Calculated properties

When Li2SrTiO4 in P3121 is calculated with r2SCAN, the mean Bader basin volume (Li) is 3.0 Å³, the mean Bader basin volume (Sr) is 16.9 Å³, the mean Bader basin volume (Ti) is 8.3 Å³ and the mean Bader basin volume (O) is 16.8 Å³.
We ran r2SCAN on cubic NdMgNi4H7 in F-43m and found that its mean Bader basin volume (Nd) is 18.5 Å³, its mean Bader basin volume (Mg) is 5.5 Å³, its mean Bader basin volume (Ni) is 12.4 Å³ and its mean Bader basin volume (H) is 5.4 Å³.